Simulation summary

When Ni6Au2Sn4BiSb [P1] is calculated with GAM (remark: doubtful: it includes the strain energy of another functional's geometry), the energy of formation is -0.04 eV per atom.